Simulation summary

r2SCAN+rVV10 run on single-layer InSe in contact with Y(0001) (remark: the sheet didn't stay whole) finished: unrelaxed interfacial cleavage energy = 5.171 J m-2, interlayer distance = 1.596 Å, contact work function = 3.326 eV, sheet-induced vacuum level shift = 1.814 eV